rhombohedral lithium lutetium telluride LiLuTe2 (11-20) surface in R-3m, 6.3 Å thick film by HISS+SOC => E_vac − E_VBM 4.93 eV